Calculated properties

* Sc3Pt4Al7 (100) in C2/m: r2SCAN meta-GGA γ_surf 1.59 J m⁻²
* NbNi4 in Imma: r2SCAN meta-GGA incompressibility 227 GPa
* scheelite-type BaMoO4 in I41/a, (001) surface: r2SCAN meta-GGA depth of the conduction band minimum below the vacuum level in semilocal DFT 2.77 eV, depth of the valence band maximum below the vacuum level in semilocal DFT 7.28 eV
* SrGa4O7 in C2/c: r2SCAN+rVV10 calculated band gap 3.18 eV
* Sc2CS in P63/mmc: r2SCAN+rVV10 mass density 3.65 g/cm³, energy above the convex hull of competing phases 7 meV/atom, cohesion energy 6.37 eV/atom
* Sr2AuSb in Fm-3m: r2SCANh calculated band gap 1.15 eV
* YAM (YAM): an estimate of Ce³⁺'s light (r2SCAN+U ΔSCF and a learned potential's force constants) estimated ΔE_Stokes(Ce³⁺) 0.19 eV, est. emission FWHM per band (Ce³⁺ doublet, 300 K) 184 meV
* Cu2VO3(AsO4) in Cm, (010) surface: r2SCAN+U γ_surf 0.85 J m⁻²